Simulation summary

formula; space group; system; method; remark; overall reaction energy per atom removed [eV]
bulk nickel; Fm-3m; etch reaction Ni(s) + 2 HCl(g) + CO(g) → NiCl2(CO)(g) + H2(g); r2SCAN+rVV10; "not checked against measurements; another spin state is close in energy"; 0.21
crystalline LiF; Fm-3m; etch reaction LiF(s) + Htfac(g) → Li(tfac)(g) + HF(g) (tfac = trifluoroacetylacetonate); ωB97M-V//r2SCAN+rVV10; only r2SCAN+rVV10 has a lab check's verdict; 2.02